{"formula": "Ba₂LiAuAs₂", "sg": "P-6m2, no. 187", "case": "-1% biaxial strain in the (10-10) plane", "xc": "vdW-DF3-opt2", "calculated E_gap [eV]": 0.0}
{"formula": "BaSrPdGa", "sg": "R3m, no. 160", "case": "at 6 GPa", "xc": "DFT-PBEsol", "remark": "without LO-TO splitting", "highest Γ-point phonon frequency [cm^-1]": 169}
{"formula": "ordered Na₀.₅Li₀.₅TaS₂", "sg": "P-3m1, no. 164", "case": "-0.5% biaxial strain in the (0001) plane", "xc": "DFT-PBEsol", "strain energy per atom [meV/atom]": 0.676, "half-trace of the in-plane stress tensor (compression negative) [GPa]": -1.149}
{"formula": "ordered AlAs₀.₂₅Sb₀.₇₅", "sg": "P3m1, no. 156", "xc": "DFT-PBEsol", "E_f [eV atom⁻¹]": -0.2}
{"formula": "CsK₂I₃", "sg": "P-3m1, no. 164", "xc": "HSE06+BSE", "index of refraction n at a wavelength of 589 nm accounting for electron-hole attraction": 1.928}
{"formula": "ordered ZnSnSb₁.₅P₀.₅", "sg": "C2, no. 5", "xc": "hybrid DFT (HSE06)", "E_f [eV atom⁻¹]": -0.1}
{"formula": "FeB-type TiSi", "case": "+1% biaxial strain in the (001) plane", "xc": "DFT (LDA)", "lowest optical phonon frequency at Γ (imaginary shown as negative) [cm^-1]": 173.4}
{"formula": "Cs₂H₂FCl₃", "sg": "Fmm2, no. 42", "case": "-1.2% uniaxial strain along [100]", "xc": "DFT (r2SCAN)", "volume [Å^3/atom]": 28}
{"formula": "Zr₂SiPTe₂", "sg": "P-4m2, no. 115", "xc": "HSE06+D3(BJ)", "E_f [eV atom⁻¹]": -1.1}
{"formula": "Ta₃Se", "sg": "Pm-3n, no. 223", "xc": "PET-OMat-S (machine-learned potential)", "lowest optical phonon frequency at Γ (imaginary shown as negative) [cm^-1]": 62.41}
{"formula": "AgCu₆In", "sg": "P-6m2, no. 187", "xc": "DFT (LDA)", "volume [Å^3/atom]": 13}
{"formula": "Zr₄GeC₂S", "sg": "P-6m2, no. 187", "xc": "rMS-RPBEl", "volume [Å^3/atom]": 16}